First-principles data

We ran r²SCAN on Zr6AlS2 (space group Pnnm) and found that its electrons per atom (filled shells, Zr 4d) is 3.1, its band centre from the Fermi level (filled shells, Zr 4d) is -1.69 eV, its electrons per atom (filled shells, Al 3p) is 2.4, its band centre from the Fermi level (filled shells, Al 3p) is -1.95 eV, its electrons per atom (filled shells, S 3p) is 4.5 and its band centre from the Fermi level (filled shells, S 3p) is -5.71 eV.